Calculated properties

When CaPrNiAlO6 [R3] (element: Ni) is calculated with r²SCAN, harmonic, the r2SCAN rms vibrational amplitude of Ni per Cartesian direction at 298 K is 0.049 Å.